DFT results

Co2FeAl (space group P4/mmm), (110) facet, top layer Co2FeAl, then Co2FeAl by r2SCAN → work function 4.8 eV
Hf3TaC4 (space group R-3m), (01-12) surface, ending in half a plane of C over half a plane of Hf, half a plane of C and HfTa by r2SCAN → work function 4.6 eV
C14 Laves phase TaCo2, (10-11) facet, top layer Ta, then TaCo by r2SCAN → work function 4.2 eV
A15 chromium, (100) facet, top layer 3 Cr, then Cr by r2SCAN → work function 4.9 eV [expt.: Cr (Im-3m): work function 4.46 eV (single crystal, (100) face)]